{"compound": "Cd₃MgSTe₃", "space_group": "R3m", "method": "PET-OMAD-S (machine-learned potential)", "bulk elastic modulus [GPa]": 42}
{"compound": "CrRh", "space_group": "P4/mmm", "method": "PBEsol", "bulk elastic modulus [GPa]": 292}
{"compound": "InAl₂As₃", "space_group": "I4̄m2", "method": "PET-OMAD-S (machine-learned potential)", "bulk elastic modulus [GPa]": 63}
{"compound": "bismuth arsenate (BiAsO₄)", "space_group": "Pbcn", "method": "PET-OMat-S (machine-learned potential)", "bulk elastic modulus [GPa]": 113}